Calculated properties

Cu2NiSn intermetallic (Pmmn, No. 59) by r2SCAN → magnetization M 0.00 μB/atom
Nb4WReB4 (niobium tungsten rhenium boride) (P4/m, No. 83), (110) face by r2SCAN → surface energy γ 3.53 J/m²
Ba8Ga3 intermetallic (P-1, No. 2) by RPBE (remark: relaxed again into space group C2/m, with a volume 19% larger than its try's) → nitrogen adsorption energy calculated with the RPBE functional -0.86 eV
Nb2Sb3S4 (P21/m, No. 11) by r2SCAN+D3 → B0 55 GPa
Li15Mg3N7 (P3m1), start: r²SCAN by GW (G₀W₀@r2SCAN) → calculated band gap Eg 3.18 eV
Nb3Ga intermetallic (P4/mmm, No. 123), neutral V_Nb center by r2SCAN → total magnetic moment difference (cell with one vacancy minus perfect cell) 0.00 Bohr magnetons
Zr2WOs3 intermetallic (R-3m, No. 166), (11-23) face by r2SCAN → electron work function 4.35 eV
BaDyAgSe3 (barium dysprosium silver selenide) (Cmcm, No. 63) by r2SCAN → B0 48 GPa